Calculated properties

* Ag$_5$Al (space group Cmmm, No. 65), neutral silver monovacancy (site 1 of 3), silver-rich, 36 atoms/cell: r²SCAN defect formation enthalpy ΔH$_f$ 0.6 eV
* Mo$_2$CrRuN$_4$ (space group P3m1, No. 156), neutral ruthenium monovacancy, supercell size: 32 atoms, reference: pure elements: GGA-PBEsol defect formation enthalpy ΔH$_f$ -2.1 eV
* ScPt$_2$Zn (space group I4/mmm, No. 139), neutral zinc-on-scandium antisite, supercell size: 32 atoms, reference: pure elements: r2SCAN+SOC defect formation enthalpy ΔH$_f$ 1.8 eV
* Sc$_3$Ga$_3$Al$_2$N$_8$ (space group P-4, No. 81), neutral lithium interstitial, supercell size: 32 atoms, reference: pure elements: GGA-PBEsol defect formation enthalpy ΔH$_f$ 1.2 eV
* Ca$_4$GeSe$_5$ (space group I4, No. 79), neutral hydrogen interstitial, supercell size: 30 atoms, reference: pure elements: r²SCAN defect formation enthalpy ΔH$_f$ 1.4 eV
* Y$_8$Ni (space group P-62m, No. 189), neutral yttrium interstitial, nickel-rich, 27 atoms/cell: MACE-MPA-0 (machine-learned potential) defect formation enthalpy ΔH$_f$ 1.7 eV
* LaNiGeN (space group P4/nmm, No. 129), neutral nickel-on-germanium antisite, supercell size: 32 atoms, reference: pure elements: GGA-PBEsol defect formation enthalpy ΔH$_f$ 1.6 eV
* La$_4$GePTe$_2$ (space group P2/m, No. 10), neutral tellurium-on-phosphorus antisite, supercell size: 32 atoms, reference: pure elements: LDA (remark: doubtful: it includes the strain energy of another functional's geometry) defect formation enthalpy ΔH$_f$ -0.4 eV
* HgZn$_5$S$_3$Se$_3$ (space group Pm, No. 6), neutral sulfur-on-selenium antisite (site 3 of 3), supercell size: 24 atoms, reference: pure elements: GGA-PBEsol defect formation enthalpy ΔH$_f$ -0.3 eV
* Sn$_4$Ge$_3$Si$_9$ (space group Pm, No. 6), neutral germanium interstitial, supercell size: 32 atoms, reference: pure elements: GGA-PBEsol (remark: doubtful) defect formation enthalpy ΔH$_f$ 2.5 eV
* Hf$_3$TiC$_2$N$_2$ (space group C2/m, No. 12), neutral hafnium monovacancy (site 4 of 4), supercell size: 48 atoms, reference: pure elements: r²SCAN defect formation enthalpy ΔH$_f$ 1.8 eV
* Zr2Ti2CrN5 (space group I4/mmm), neutral Zr vacancy, 50-atom cell, from the pure elements: HSE06 (remark: doubtful: it includes the strain energy of another functional's geometry) defect formation enthalpy ΔH$_f$ 3.3 eV
* Mg3HfTi2N6 (space group C2/m), neutral N interstitial, 48-atom cell, from the pure elements: PET-OMat-S (machine-learned potential) defect formation enthalpy ΔH$_f$ 3.4 eV
* KNa$_2$AsI$_6$ (space group R3, No. 146), neutral potassium monovacancy, supercell size: 40 atoms, reference: pure elements: LDA (remark: doubtful: it includes the strain energy of another functional's geometry) defect formation enthalpy ΔH$_f$ 4.0 eV
* Sc$_2$Cu$_2$Bi (space group P4/mbm, No. 127), neutral copper monovacancy, supercell size: 30 atoms, reference: pure elements: vdW-DF-cx (remark: doubtful: it includes the strain energy of another functional's geometry) defect formation enthalpy ΔH$_f$ 0.7 eV
* Hf$_2$PtSe$_3$Te$_3$, neutral tellurium monovacancy (site 1 of 3) in a sheet, supercell size: 27 atoms, reference: pure elements: GGA-PBEsol defect formation enthalpy ΔH$_f$ 0.8 eV
* SrPtAuIn (space group R3m), neutral Pt vacancy, 32-atom cell, from the pure elements: r²SCAN defect formation enthalpy ΔH$_f$ 1.0 eV
* LaRuCoB$_2$ (space group I-4m2, No. 119), neutral boron-on-ruthenium antisite, supercell size: 25 atoms, reference: pure elements: r2SCAN-L (remark: doubtful: it includes the strain energy of another functional's geometry) defect formation enthalpy ΔH$_f$ 2.5 eV
* La$_2$IrAu$_3$Ga$_4$ (space group P-4m2, No. 115), neutral gallium monovacancy (site 1 of 3), supercell size: 30 atoms, reference: pure elements: GGA-PBEsol defect formation enthalpy ΔH$_f$ 1.6 eV
* RhCu$_7$ (space group Fm-3m, No. 225), neutral copper-on-rhodium antisite, rhodium-rich, 32 atoms/cell: vdW-DF-cx (remark: doubtful: it includes the strain energy of another functional's geometry) defect formation enthalpy ΔH$_f$ -0.1 eV
* Ta$_3$Ni$_2$ (space group I4/mmm, No. 139), neutral tantalum-on-nickel antisite, tantalum-rich, 25 atoms/cell: r²SCAN defect formation enthalpy ΔH$_f$ 1.2 eV
* SrCo$_4$O$_8$ (space group R-3m, No. 166), neutral cobalt interstitial, supercell size: 26 atoms, reference: pure elements: GGA-PBEsol (remark: doubtful: the cell isn't fully relaxed) defect formation enthalpy ΔH$_f$ 1.0 eV
* Pt$_2$PdAl (space group P4/mbm, No. 127), neutral platinum-on-palladium antisite, supercell size: 32 atoms, reference: pure elements: r²SCAN defect formation enthalpy ΔH$_f$ 0.0 eV
* BaPdGeSi2 (space group I4mm, #107), Vac_Pd× defect, 45-atom supercell, referenced to the pure elements: HSE06 (remark: doubtful: it includes the strain energy of another functional's geometry) defect formation enthalpy ΔH$_f$ 3.2 eV
* W$_3$Ti$_5$Si$_8$ (space group Pmm2, No. 25), neutral titanium monovacancy (site 3 of 3), supercell size: 32 atoms, reference: pure elements: optB88-vdW (remark: doubtful: it includes the strain energy of another functional's geometry) defect formation enthalpy ΔH$_f$ 2.3 eV
* In$_4$Al$_4$P$_5$Sb$_3$ (space group Pm, No. 6), neutral phosphorus-on-antimony antisite (next to 1 Al and 3 In), supercell size: 64 atoms, reference: pure elements: PET-OMat-S+D3(BJ) (machine-learned potential) defect formation enthalpy ΔH$_f$ -0.7 eV
* La$_4$PoTe$_3$ (space group Pm-3m, No. 221), neutral polonium monovacancy, supercell size: 32 atoms, reference: pure elements: PET-MAD-S 1.6 (machine-learned potential) defect formation enthalpy ΔH$_f$ 3.1 eV
* AgZnIn (space group P3m1, No. 156), neutral indium monovacancy, supercell size: 27 atoms, reference: pure elements: SevenNet-l3i5 (machine-learned potential) defect formation enthalpy ΔH$_f$ 0.3 eV
* La$_2$Zn$_3$GaGe$_4$ (space group P-4m2, No. 115), neutral zinc-on-lanthanum antisite, supercell size: 30 atoms, reference: pure elements: r²SCAN defect formation enthalpy ΔH$_f$ 3.6 eV
* Ti$_3$Ir$_2$Pd (space group P4/mmm, No. 123), neutral palladium-on-iridium antisite, supercell size: 24 atoms, reference: pure elements: GGA-PBEsol defect formation enthalpy ΔH$_f$ 0.6 eV
* MoPtNi$_2$ (space group I4/mmm, No. 139), neutral platinum monovacancy, supercell size: 32 atoms, reference: pure elements: r²SCAN defect formation enthalpy ΔH$_f$ 2.4 eV
* Pt6Ge3Si (space group C2/m), neutral Pt-on-Ge antisite (8-fold site), 30-atom cell, from the pure elements: HSE06 (remark: doubtful: it includes the strain energy of another functional's geometry) defect formation enthalpy ΔH$_f$ 0.4 eV